crystal & symmetry & method & V/N [Å³/atom] \\
\hline
Ag$_7$Sn & Fm$\bar{3}$m, No. 225 & GFN1-xTB (tight binding) & 18.2 \\